Calculations on atomic N on the Al/Sc-terminated Al3Sc(111) surface (the most weakly bound atom of an adsorbed layer of 4.6 N atoms/nm² (4 per cell), with the others left on the surface, most stable site) with rev-vdW-DF2 yield a d_min(N–Sc) of 2.38 Å.